Computed values

[r2SCAN+rVV10 with HSE06 band edges] MgBaTe2 [Pnma], H interstitial (H_i), at the chemical potential limit most favorable to the defect: formation energy with Fermi level at valence band top (charge +1) = 0.83 eV, formation energy with Fermi level at valence band top (charge -1) = 2.44 eV
[HSE06 hybrid DFT] AlCu2BS4 [I-4], Mg substituting for Cu (Mg_Cu), Wyck. 2c, x/a = 0, y/b = 0.5, z/c = 0.25 (remark: further charges may be stable): transition level above valence band (+1/-1) = 2.73 eV, transition level below conduction band (+1/-1) = 0.27 eV
[r2SCAN+rVV10] hexagonal antiperovskite Ba3SbN(10-11) slab, top layer a half-occupied layer of N, then 2 Ba: outer atoms move out from slab middle (N) = 0.12 Å
[r2SCAN+rVV10 with HSE06 band edges] In3AlSb4 [P-43m], Pr on In's site, in the growth that favours it most: formation energy with Fermi level in mid gap = 2.19 eV
[r2SCAN+rVV10] BaTeS3 [Pnma]: energy above hull = 0.0 meV/atom, cohesive energy = 3.88 eV/atom, density = 4.25 g/cm³, formation energy with spin-orbit coupling = -1.083 eV/atom
[r2SCAN with HSE06 band edges] ordered AgTe0.5S1.5 [Cc], Te vacancy (V_Te), at the chemical potential limit most favorable to the defect (remark: further charges may be stable): formation energy with Fermi level at valence band top (charge +2) = 0.15 eV, formation energy with Fermi level at valence band top (charge +1) = 0.29 eV, formation energy with Fermi level at valence band top (charge 0) = 0.94 eV, formation energy with Fermi level at valence band top (charge -1) = 2.94 eV, formation energy with Fermi level at valence band top (charge -2) = 4.32 eV, formation energy with Fermi level at valence band top (charge -3) = 6.01 eV
[r2SCAN meta-GGA] Cu2GaSe2S [Cc], (010) surface, ending in Cu over GaSeS: work function = 5.66 eV
[r2SCAN meta-GGA] Cs3As5O9(11-20) slab [P31m], top layer As, then O, from the bulk band edges: ionization energy = 5.93 eV
[r2SCAN meta-GGA] InPd6V(101) slab [P4/mmm], top layer Pd, then VPd: work function = 4.31 eV
[r2SCAN meta-GGA] Sn3Sr4O10(102) slab [I4/mmm], top layer SnO2, then SrO, SrO, SnO2 and SrO: outer atoms move out from slab middle (Sn) = -0.08 Å
[r2SCAN meta-GGA] RuTiSi(100) slab [Pnma], top layer Ti, then Ru: tensile surface stress averaged over directions = -0.9 N/m
[r2SCAN+rVV10 with HSE06 band edges] Al4P6S18 [C2], Br substituting for S (Br_S), Wyck. 4c, x/a = 0.08, y/b = 0.02, z/c = 0.76: emission width at 300 K (hole capture at charge 0) = 0.53 eV
[DD-RSH-CAM] C20H14O2 [P-1], C vacancy, site 2i at 0.25 0.27 0.47: transition level above valence band (+1/0) = 0.66 eV, transition level below conduction band (+1/0) = 4.29 eV
[r2SCAN with HSE06 band edges] rutile SnO2 [P42/mnm], Mg on Sn's site, in the growth that favours it most: formation energy with Fermi level at valence band top (charge -1) = 4.74 eV, formation energy with Fermi level at valence band top (charge -2) = 6.29 eV
[r2SCAN meta-GGA] calcium tungstate(101) slab [I41/a], top layer CaO, then O, from the bulk band edges: ionization energy = 6.43 eV
[r2SCAN with HSE06 band edges] magnesium selenate [Pnma], Mg self-interstitial (Mg_i) (remark: further charges may be stable): emission width at 300 K (hole capture at charge +1) = 0.86 eV
[r2SCAN+rVV10] ordered Hg0.75Cd0.25Te(110) slab [Pmn21], top layer CdTe, then HgTe: tensile surface stress averaged over directions = 0.2 N/m
[r2SCAN meta-GGA] Nb2Al0.75In0.25C [P63/mmc], disordered solid solution: volume = 14.9 Å³/atom
[HSE06 hybrid DFT] vanadium pentafluoride(001) slab [Pnma], top layer F, then F and 2 F, from the bulk band edges: electron affinity = 6.97 eV
[CCSD(T) embedded in RPA+] SiGe, W migration by the interstitial mechanism, ordered zinc-blende, charge 0 (remark: At the highest saddle the closed shell isn't the lowest electronic state; If the spin changes on the way, to 2 unpaired electrons, the barrier in r2SCAN could be as low as 2.16 eV; If the spin changes on the way, to 2 unpaired electrons, the barrier in HSE06 could be as low as 2.18 eV; If the spin changes on the way, to 4 unpaired electrons, the barrier in r2SCAN in the smaller cell could be as low as 2.20 eV; HSE06's own value at that k-point differs by 0.33 eV from that with the cell's usual sampling, so the defect's levels disperse or its state differs; The region's orbitals weren't clearly set apart from the rest in both structures, so the two regions may not be alike; The program warned of embedding_orbital_count_uncertain): migration barrier (in all three dimensions) = 2.54 eV
[r2SCAN+rVV10] ordered InTe0.5Se0.5(0001) slab [P-6m2], top layer Se, then In, from the bulk band edges: electron affinity = 4.84 eV
[r2SCAN with HSE06 band edges] Ba3NF3 [P21/m], Ba vacancy (V_Ba), 2e site (0.22, 0.25, 0.92), in equilibrium with the decomposition products of the host (remark: further charges may be stable): formation energy with Fermi level in mid gap = 2.51 eV
[PBE0] monoclinic hafnium oxide [P21/c], N substituting for O next to Ta substituting for Hf (N_O–Ta_Hf) (remark: N_O–Ta_Hf(+6) has rearranged away from the named sites; N_O–Ta_Hf(+6) may not be converged; N_O(+5) may not be converged): binding energy (positive if they attract) (N_O(+5) + Ta_Hf(+1) → N_O–Ta_Hf(+6)) = -1.28 eV
[r2SCAN meta-GGA] bismuth octaborate(101) slab [P-1], top layer B, then a half-occupied layer of O, a half-occupied layer of B, a half-occupied layer of O, O and O: surface energy = 0.64 J/m2